Simulation summary

At the r2SCAN level, an O atom (bonded to 3 Ga; 2.69 Å from the defect) at an O vacancy holding one H (charge -1; as H on metal; the missing O was bonded to 3 Ga; nearest metals Ga at 1.6 Å, Ga at 2.1 Å, Ga at 2.2 Å, Zn at 3.2 Å and Ga at 3.6 Å) in amorphous Ga-Zn mixed oxide with a molar Ga-to-Zn ratio of 5:1 (remark: not checked against measurements; a learned potential made the glass; metals trap two of the electrons; without the cell's charged background, about 0.2 eV higher per unit of positive charge; with the core hole its sign may differ) shows an O 1s binding energy shift without final-state effects, relative to the O average in the defect-free film of 0.40 eV and an O 1s BE shift (initial state only, same atom, defective minus pristine) of -0.11 eV.
According to r2SCAN, an O atom (bonded to 1 In and 2 Ga; to 2 In and 2 Ga without the defect; 2.19 Å from the defect) at an O vacancy (charge +2; the missing O was bonded to 2 Ga and 1 Zn; nearest metals Ga at 2.0 Å, Ga at 2.3 Å, Ga at 2.6 Å, Zn at 2.7 Å and In at 3.4 Å) in amorphous In-Ga-Zn oxide (In:Ga:Zn = 1:4:1) (remark: not checked against measurements; a learned potential made the glass; includes a lasting rearrangement of the glass; without the cell's charged background, about 0.2 eV higher per unit of positive charge; with the core hole its sign may differ) has an O 1s binding energy shift without final-state effects, relative to the O average in the defect-free film of 0.63 eV and an O 1s BE shift (initial state only, same atom, defective minus pristine) of 0.33 eV.